Simulation summary

[PET-OMAD-S (machine-learned potential)] PtNiW2 (Pmm2), at 2 GPa: mean atomic volume = 14.0 Å³/atom
[r2SCAN] NbTlBa2O6 (I4/m): heat of formation = -2.65 eV atom⁻¹
[HSE06] UNa4O5 (I4/m), [001] axis strained uniaxially by +2.25%: theoretical band gap = 4.12 eV
[rev-vdW-DF2] ordered Hf0.75Ti0.25O2 (Pmmm), at 3 GPa: mean atomic volume = 10.2 Å³/atom
[PET-OMat-S+D3(BJ) (machine-learned potential)] Hf2SnS5Se (P3m1), -1.5% biaxial strain in the (0001) plane: mean atomic volume = 21.9 Å³/atom
[HISS] Pd3ScB (Pm-3m): mean atomic volume = 14.7 Å³/atom
[PET-OMat-S (machine-learned potential)] In4AgCuNi6 (I4/mmm), in the unit cell of Ni6CuAgAl4: bulk modulus B = 294 GPa
[MACE-MPA-0 (machine-learned potential)] Al3Se2 (R-3m): bulk modulus B = 47 GPa
[HISS] Mo5Nb2 (C2/m), (001) biaxial strain, ε = -3%: theoretical band gap = 0.00 eV
[r2SCAN+rVV10] Ti2ZrSe5Te (P3m1), -3% biaxial strain in the (0001) plane: out-of-plane strain ε⊥ for the (0001) orientation = 1.695 %
[PBEsol] PbSn3Pd2 (Pn-3m) (remark: doubtful): N(E) within ~0.4 eV of EF = 0.401 states/eV per atom
[r2SCAN] Mo5Mn (Cmmm) (remark: not the ground state): mean atomic volume = 15.3 Å³/atom
[PBEsol] KCsGe2Sb2 (P3m1): elastic constant C33 = 45.74 GPa, elastic constant C44 = 16.52 GPa, median photon energy hν for optical transitions = 2.681 eV, Hill-averaged Poisson ratio = 0.250, isotropic aggregate VP = 3.270 km s⁻¹, shear sound speed (polycrystalline) = 1.887 km s⁻¹
[LDA] Hf2VIn (P4/mmm), +0.5% biaxial strain in the (001) plane: N(E) within ~0.2 eV of EF = 1.110 states/eV per atom, mean magnitude of the group velocity on the Fermi surface = 2.717 10⁵ m/s
[LDA+SOC] Ni3CoV2 (P4/mmm): N(E) within ~0.2 eV of EF = 1.166 states/eV per atom, largest atomic spin magnetic moment = 1.512 Bohr magnetons, maximum absolute site-resolved orbital moment m_orb = 0.076 Bohr magnetons
[SevenNet-0 (machine-learned potential)] Ag2Sr2SeTeF2 (Cmm2): mean atomic volume = 22.0 Å³/atom
[HSE06+D3(BJ)] BiAsSb2S3Te3 (Pm), in the unit cell of ScBiSb2S3Te3 (remark: doubtful): strong-absorption onset (α = 10 μm⁻¹) = 1.329 eV
[r2SCAN] Mg3CdS3Se (Amm2): heat of formation = -1.40 eV atom⁻¹
[r2SCAN] Zn4Cu3Ag (P4/mmm), [001] axis strained uniaxially by -1.5% (remark: doubtful: the k-mesh, or the interpolation on it, may be too coarse): minimum distance from Ag to its nearest neighbors = 2.660 angstrom, ⟨ε⊥⟩ = 0.618 %
[r2SCAN] GaNiHf (P-62m): lattice parameter a = 6.816 angstrom, lattice constant c = 3.375 angstrom, density = 11.26 g/cm^3, mean distance to the closest neighbouring atom = 2.549 angstrom, minimum distance from Ni to its nearest neighbors = 2.450 angstrom, longest Ni–neighbour distance in the first coordination sphere = 2.741 angstrom
[HSE06+D3] C34H44 (P-1) (remark: doubtful): electron effective mass m* = 4.40 m0
[PBEsol] ReMoPBi3 (Cm): density = 12.37 g/cm^3, mean distance to the closest neighbouring atom = 2.646 angstrom, lattice parameter a = 10.32 angstrom, unit-cell edge length b = 3.506 angstrom, lattice constant c = 8.161 angstrom, interaxial angle β in the conventional cell = 121.3 degrees
[r2SCAN] FeNi9Zn2 (P4/mmm): N(E) within ~0.4 eV of EF = 0.735 states/eV per atom, spin polarization near EF = -50.35 %, largest atomic spin magnetic moment = 3.083 Bohr magnetons
[HSE06] NiFeF6 (R-3) (remark: doubtful: the run may have ended in a false, metastable or unconverged electronic or spin state): theoretical band gap = 0.00 eV
[SCAN] AgCu4NiBi2 (Pm): N(E) within ~0.2 eV of EF = 0.378 states/eV per atom
[HSE06] PuGa (R-3m) (remark: not the ground state): theoretical band gap = 0.00 eV
[r2SCAN] Fe5Ge (P-3m1), (11-20) biaxial strain, ε = +1%: N(E) within ~0.2 eV of EF = 0.626 states/eV per atom, spin polarization near EF = -43.17 %, largest atomic spin magnetic moment = 2.629 Bohr magnetons
[r2SCAN+D3(BJ)] C12H12Cl4AuN2 (P-1): mean atomic volume = 11.6 Å³/atom
[r2SCAN] Co7Mo6 (R-3m), [0001] axis strained uniaxially by +2.4%: N(E) within ~0.4 eV of EF = 1.103 states/eV per atom, spin polarization near EF = -22.49 %, largest atomic spin magnetic moment = 1.829 Bohr magnetons, strain energy = 6.348 meV per atom, uniaxial stress (+ tensile, − compressive) = 6.423 GPa
[Hartree-Fock] NiGeO3 (R32), R32 ordering, 75% unlike pairs: magnetic moment = 0.40 Bohr magnetons per atom
[r2SCAN] IrKSe2 (P-3m1), in the unit cell of KIrS2: elastic constant C33 = 149.7 GPa, elastic constant C44 = 55.57 GPa, Hill-averaged Poisson ratio = 0.325, isotropic aggregate VP = 4.693 km s⁻¹, shear sound speed (polycrystalline) = 2.388 km s⁻¹, elastic-constant Debye temperature TD = 291.9 K
[PBEsol] Bi2Si3O9 (P63/m), at 4 GPa: electron effective mass m* = 0.95 m0